Simulation summary

Formula  System  Theory  Remark  Result
atomic Cl overlayer on the Al-Co co-terminated (110) face of CoAl  lateral cell area: 0.91 nm²  r2SCAN+rVV10//rev-vdW-DF2  not checked against measurements; the surface itself rearranges; the energy of spin polarization is rev-vdW-DF2's; the slab's lower magnetic state isn't used  average formation energy per adsorbate with respect to Cl₂ gas, 11.0 adsorbates/nm² -1.97 eV
Ru/RuAl(100) adlayer system with atomic Ru on the Al termination  lateral cell area: 1.07 nm²  r2SCAN+rVV10//rev-vdW-DF2  not checked against measurements; lies above a mixture of thinner and denser layers in rev-vdW-DF2; the program warned about an electronic state  integral formation energy per adsorbate at 11.2 nm⁻², Ru(s) reference 0.96 eV; integral formation energy per adsorbate at 13.0 nm⁻², Ru(s) reference 0.87 eV
Al(CH₃) on W(110)  lateral cell area: 1.14 nm²  optB88-vdW//rev-vdW-DF2  not checked against measurements; a forced packing, past saturation  E_form per adsorbate (mean, 11.4 nm⁻², reference states Al(s), CH₄(g), H₂(g)) -0.48 eV; E_form per adsorbate (mean, 12.3 nm⁻², reference states Al(s), CH₄(g), H₂(g)) -0.18 eV
Al(CH₃) on Ir(211)  lateral cell area: 1.09 nm²  r2SCAN+rVV10//rev-vdW-DF2  not checked against measurements  E_form per adsorbate (mean, 0.9 nm⁻², reference states Al(s), CH₄(g), H₂(g)) -2.53 eV; E_form per adsorbate (mean, 2.7 nm⁻², reference states Al(s), CH₄(g), H₂(g)) -2.55 eV; E_form per adsorbate (mean, 3.7 nm⁻², reference states Al(s), CH₄(g), H₂(g)) -2.47 eV; E_form per adsorbate (mean, 5.5 nm⁻², reference states Al(s), CH₄(g), H₂(g)) -2.17 eV; E_form per adsorbate (mean, 6.4 nm⁻², reference states Al(s), CH₄(g), H₂(g)) -2.09 eV; E_form per adsorbate (mean, 8.2 nm⁻², reference states Al(s), CH₄(g), H₂(g)) -1.93 eV
N/NbSi₂(10-12) adlayer system with atomic N on the Si termination  lateral cell area: 1.53 nm²  r2SCAN+rVV10//rev-vdW-DF2  not checked against measurements; the surface itself rearranges; at best metastable in rev-vdW-DF2  average formation energy per adsorbate with respect to N₂ gas, 12.4 adsorbates/nm² -0.94 eV
atomic Ru adlayer on ruthenium (0001)  lateral cell area: 1.02 nm²  RPBE//rev-vdW-DF2  not checked against measurements  integral formation energy per adsorbate at 1.0 nm⁻², Ru(s) reference 1.24 eV; integral formation energy per adsorbate at 15.7 nm⁻², Ru(s) reference 0.00 eV
EtCp-covered IrAl(110) with Al/Ir termination  lateral cell area: 1.79 nm²  rev-vdW-DF2  not checked against measurements  ΔE_f per adsorbate at 0.6 nm^-2 vs. CH₄(g) and H₂(g), mean 5.65 eV; ΔE_f per adsorbate at 1.1 nm^-2 vs. CH₄(g) and H₂(g), mean 5.68 eV; ΔE_f per adsorbate at 1.7 nm^-2 vs. CH₄(g) and H₂(g), mean 5.73 eV; ΔE_f per adsorbate at 2.2 nm^-2 vs. CH₄(g) and H₂(g), mean 5.77 eV; ΔE_f per adsorbate at 2.8 nm^-2 vs. CH₄(g) and H₂(g), mean 6.00 eV; ΔE_f per adsorbate at 3.9 nm^-2 vs. CH₄(g) and H₂(g), mean 6.26 eV
N(CH₃)₂ overlayer on ZrSi₂(021) (Si termination, c < a < b)  lateral cell area: 0.92 nm²  RPBE//rev-vdW-DF2  not checked against measurements; the surface itself rearranges; a forced packing, past saturation; may be far too high, as forms that rebuild the surface were set aside  average formation energy per adsorbate at a coverage of 7.6 nm⁻², relative to gas-phase CH₄, NH₃ and H₂ 3.98 eV
CH(ads) on Al₃Sc(111), mixed Al–Sc termination  lateral cell area: 1.16 nm²  r2SCAN+rVV10//rev-vdW-DF2  not checked against measurements; the surface itself rearranges; lies above a mixture of thinner and denser layers in rev-vdW-DF2; may be too high, as it was run without spin  ΔE_f per adsorbate at 6.9 nm^-2 vs. CH₄(g) and H₂(g), mean 1.28 eV
HCOO on Mo(321)  lateral cell area: 1.11 nm²  rev-vdW-DF2  -  average formation energy per adsorbate at a coverage of 10.8 nm⁻², relative to gas-phase H₂O, CH₄ and H₂ 0.67 eV; average formation energy per adsorbate at a coverage of 11.7 nm⁻², relative to gas-phase H₂O, CH₄ and H₂ 0.83 eV
an adlayer of CN on Si-terminated CoSi2(111)  1.12 nm² cell  optB88-vdW//rev-vdW-DF2  not checked against measurements; at best metastable in rev-vdW-DF2  average formation energy per adsorbate at a coverage of 9.9 nm⁻², relative to gas-phase CH₄, NH₃ and H₂ 2.71 eV
an adlayer of OH on Si-terminated Mo3Si(110)  1.35 nm² cell  rev-vdW-DF2  not checked against measurements  ΔE_f per adsorbate at 0.7 nm^-2 vs. H₂O(g) and H₂(g), mean -0.79 eV; ΔE_f per adsorbate at 8.9 nm^-2 vs. H₂O(g) and H₂(g), mean -0.89 eV
layer of adsorbed NH on the Si-terminated PtSi(011) slab (axes labelled so that b < a < c)  lateral cell area: 1.58 nm²  RPBE//rev-vdW-DF2  not checked against measurements; the surface itself rearranges; at best metastable in rev-vdW-DF2; lies above a mixture of thinner and denser layers in rev-vdW-DF2  ΔE_f per adsorbate at 11.4 nm^-2 vs. NH₃(g) and H₂(g), mean 0.95 eV; ΔE_f per adsorbate at 12.0 nm^-2 vs. NH₃(g) and H₂(g), mean 0.94 eV
adsorbed NH layer on N-terminated ε-phase TaN(10-11)  lateral cell area: 1.12 nm²  optB88-vdW//rev-vdW-DF2  not checked against measurements  ΔE_f per adsorbate at 0.9 nm^-2 vs. NH₃(g) and H₂(g), mean -1.73 eV; ΔE_f per adsorbate at 3.6 nm^-2 vs. NH₃(g) and H₂(g), mean -1.67 eV; ΔE_f per adsorbate at 4.5 nm^-2 vs. NH₃(g) and H₂(g), mean -1.40 eV; ΔE_f per adsorbate at 7.1 nm^-2 vs. NH₃(g) and H₂(g), mean -0.90 eV; ΔE_f per adsorbate at 8.0 nm^-2 vs. NH₃(g) and H₂(g), mean -0.65 eV
an adlayer of TiCp on Si/Ti-terminated C54-TiSi2(131) (axes a < b < c)  1.11 nm² cell  r2SCAN+rVV10//rev-vdW-DF2  not checked against measurements; may be too high, as it was run without spin  E_form per adsorbate (mean, 2.7 nm⁻², reference states Ti(s), CH₄(g), H₂(g)) 3.88 eV; E_form per adsorbate (mean, 3.6 nm⁻², reference states Ti(s), CH₄(g), H₂(g)) 4.19 eV; E_form per adsorbate (mean, 4.5 nm⁻², reference states Ti(s), CH₄(g), H₂(g)) 4.67 eV
MeCp/Rh(211) adlayer  lateral cell area: 1.78 nm²  RPBE//rev-vdW-DF2  not checked against measurements  ΔE_f per adsorbate at 0.6 nm^-2 vs. CH₄(g) and H₂(g), mean 5.98 eV; ΔE_f per adsorbate at 1.1 nm^-2 vs. CH₄(g) and H₂(g), mean 6.01 eV; ΔE_f per adsorbate at 1.7 nm^-2 vs. CH₄(g) and H₂(g), mean 6.23 eV; ΔE_f per adsorbate at 2.2 nm^-2 vs. CH₄(g) and H₂(g), mean 6.36 eV; ΔE_f per adsorbate at 2.8 nm^-2 vs. CH₄(g) and H₂(g), mean 6.88 eV; ΔE_f per adsorbate at 3.4 nm^-2 vs. CH₄(g) and H₂(g), mean 7.43 eV